| compound | space group | system | method | remark | result |
|---|---|---|---|---|---|
| monoclinic HfO$_2$ | - | Hg$_{Hf}$ center, net spin 0 μB at charge 0 and 1 μB at charge -1 | HISS | a lower electronic state was found; the carrier changes its orbital on the way; one vibration describes it poorly; the host also self-traps holes; such barriers missed their lab check, and real ones can be far lower | height of the crossing point above the initial-state minimum in the configuration coordinate diagram, hole capture at q = -1 0.11 eV; Marcus hole-capture barrier, q = -1 0.16 eV |
| InGaZnO4 | P2/m | Rh on Ga's site, with its cations ordered, net spin 0 μB at charge +2 and 1 μB at charge +1 | HISS | from an extrapolated curve; such barriers missed their lab check, and real ones can be far lower | classical electron trapping barrier from configuration-coordinate potential energy curves, defect charge +2 before capture 0.55 eV |
| alpha-quartz SiO2 | P3221 | As on O's site, net spin 1 μB at charge 0 and 0 μB at charge -1 | hybrid DFT (HSE06) | a lower state was found; such barriers missed their lab check, and real ones can be far lower | classical electron trapping barrier from configuration-coordinate potential energy curves, defect charge 0 before capture 0.81 eV; Marcus activation energy for electron capture by the defect in charge state 0 0.74 eV |
| Ge | - | V$_{Ge}$–Bi$_{Ge}$ center, net spin 2 μB at charge -1 and 1 μB at charge -2 | DFT (r2SCAN) | the spin is unsure; depends on the cell's size; from an extrapolated curve; such barriers missed their lab check, and real ones can be far lower | classical electron trapping barrier from configuration-coordinate potential energy curves, defect charge -1 before capture 0.27 eV; height of the crossing point above the initial-state minimum in the configuration coordinate diagram, hole capture at q = -2 1.39 eV |
| Ga1 N1 | - | H$_{i}$–V$_{Ga}$ center, net spin 1 μB at charge +1 and 2 μB at charge 0 | DFT (r2SCAN) | the spin is unsure; may be a broken-symmetry spin state; such barriers missed their lab check, and real ones can be far lower | height of the crossing point above the initial-state minimum in the configuration coordinate diagram, hole capture at q = 0 0.04 eV; Marcus hole-capture barrier, q = 0 0.04 eV |
| α-Al$_2$O$_3$ | - | Ru$_{Al}$ center, net spin 0 μB at charge -1 and 1 μB at charge -2 | HISS | one charge is never the lowest (negative U); the carrier changes its orbital on the way; from an extrapolated curve; such barriers missed their lab check, and real ones can be far lower | classical electron trapping barrier from configuration-coordinate potential energy curves, defect charge -1 before capture 0.10 eV |
| 4H-SiC | P63mc | F on C's site, on the quasi-cubic site of C, net spin 1 μB at charge 0 and 0 μB at charge -1, in a metastable form at charge -1 | DFT (r2SCAN) | one charge would lose its carrier to a band; such barriers missed their lab check, and real ones can be far lower | classical electron trapping barrier from configuration-coordinate potential energy curves, defect charge 0 before capture 0.16 eV; Marcus activation energy for electron capture by the defect in charge state 0 0.15 eV |
| beta-Si$_3$N$_4$ | P6$_3$/m | H$_{i}$–C$_{Si}$ center, net spin 1 μB at charge 0 and 0 μB at charge -1, in a metastable form at charge 0 | DFT (r2SCAN) | it has rearranged away from the named sites; one charge is never the lowest (negative U); such barriers missed their lab check, and real ones can be far lower | classical electron trapping barrier from configuration-coordinate potential energy curves, defect charge 0 before capture 2.18 eV; Marcus hole-capture barrier, q = -1 0.04 eV |
| diamond cubic Si | Fd-3m | interstitial Mn, net spin 4 μB at charge +1 and 3 μB at charge 0 | HISS | from an extrapolated curve; such barriers missed their lab check, and real ones can be far lower | classical electron trapping barrier from configuration-coordinate potential energy curves, defect charge +1 before capture 0.00 eV; Marcus activation energy for electron capture by the defect in charge state +1 0.00 eV |
| cubic In$_2$O$_3$ | - | Cr$_{In}$ center, on the In site with 6 O neighbours at a mean 2.18 Å, net spin 2 μB at charge +1 and 3 μB at charge 0, in a metastable form at charge +1 | HISS | the host also self-traps holes; from an extrapolated curve; such barriers missed their lab check, and real ones can be far lower | height of the crossing point above the initial-state minimum in the configuration coordinate diagram, hole capture at q = 0 0.00 eV |
| zinc-blende SiGe | F-43m | Ni on Si's site, an ordered alloy, net spin 1 μB at charge -1 and 2 μB at charge -2 | DFT (r2SCAN) | the spin is unsure; the carrier changes its orbital on the way; such barriers missed their lab check, and real ones can be far lower | classical electron trapping barrier from configuration-coordinate potential energy curves, defect charge -1 before capture 0.01 eV; Marcus activation energy for electron capture by the defect in charge state -1 0.02 eV |
| CuAu-type In$_{0.5}$Ga$_{0.5}$As | - | Ga$_{As}$ center, net spin 0 μB at charge 0 and 1 μB at charge -1 | HISS | from an extrapolated curve; such barriers missed their lab check, and real ones can be far lower | height of the crossing point above the initial-state minimum in the configuration coordinate diagram, hole capture at q = -1 0.37 eV |
| Al1 N1 | - | Ge$_{N}$ center, net spin 2 μB at charge +3 and 3 μB at charge +2 | HISS | one charge is never the lowest (negative U); a lower electronic state was found; one vibration describes it poorly; such barriers missed their lab check, and real ones can be far lower | height of the crossing point above the initial-state minimum in the configuration coordinate diagram, hole capture at q = +2 0.03 eV |
| monoclinic Ga$_2$O$_3$ | - | C$_{O}$ center, on the O site with 4 Ga neighbours at a mean 2.01 Å, net spin 1 μB at charge -1 and 0 μB at charge -2, in a metastable form at charge -1 | DD-r²SCAN | such barriers missed their lab check, and real ones can be far lower | classical electron trapping barrier from configuration-coordinate potential energy curves, defect charge -1 before capture 0.01 eV; Marcus activation energy for electron capture by the defect in charge state -1 0.01 eV |
| HfZrO4 | Pc | Mg on Hf's site, net spin 1 μB at charge -1 and 0 μB at charge -2 | hybrid DFT (HSE06) | one charge is never the lowest (negative U); the host also self-traps holes; from an extrapolated curve; such barriers missed their lab check, and real ones can be far lower | height of the crossing point above the initial-state minimum in the configuration coordinate diagram, hole capture at q = -2 0.00 eV; Marcus hole-capture barrier, q = -2 0.01 eV |